crystal & symmetry & case & functional & result \\
\hline
(100) Pd$_4$Ge surface & Cmmm, No. 65 & slab thickness = 8.0 Å & rev-vdW-DF2 & density of electronic states g(E) within roughly 0.2 eV on either side of the Fermi level 0.429 states/eV per atom \\
Y$_3$Cu$_4$Si$_3$Ge & Imm2, No. 44 & - & SevenNet-0 (machine-learned potential) & Voigt–Reuss–Hill shear modulus 40.19 GPa; VRH Young's modulus 107.3 GPa; highest phonon frequency at q = 0 for the cell used in the calculation 334.5 cm^-1; Y$_3$Cu$_4$Si$_4$–Y$_3$Cu$_4$Ge$_4$ mixing energy (Immm endmembers as reference) -3.121 meV per atom; Poisson's ratio ν$_H$ in the Hill approximation 0.336; aggregate compressional wave velocity V$_P$ 5.206 km s⁻¹ \\